Simulation summary

crystal, theory, remark, result
a single Co adatom at a close-packed step of Ir(100), transition-state theory on r2SCAN+rVV10, this method missed its lab check on barriers, terrace diffusion hop rate per path at 25 °C 0.00044 s⁻¹; terrace diffusion hop rate per path at 100 °C 0.75 s⁻¹; terrace diffusion hop rate per path at 250 °C 3600 s⁻¹; terrace diffusion hop rate per path at 400 °C 400000 s⁻¹
a single Ru adatom at a B step (with a triangular microfacet) of Au(111), transition-state theory on r2SCAN+rVV10, "this method missed its lab check on barriers; the adatom is metastable, as it's lower once it enters or rearranges the surface; only a scale, as the barrier is under 3 kT", terrace diffusion hop rate per path at 250 °C 1.8e+11 s⁻¹; terrace diffusion hop rate per path at 400 °C 3.2e+11 s⁻¹
lone Fe adatom at a square-microfaceted A step on Cu(111), transition-state theory on r2SCAN+rVV10, "this method missed its lab check on barriers; only a scale, as the barrier is under 3 kT", terrace diffusion hop rate per path at 25 °C 1.4e+11 s⁻¹; terrace diffusion hop rate per path at 100 °C 2.5e+11 s⁻¹; terrace diffusion hop rate per path at 250 °C 4.6e+11 s⁻¹; terrace diffusion hop rate per path at 400 °C 6.5e+11 s⁻¹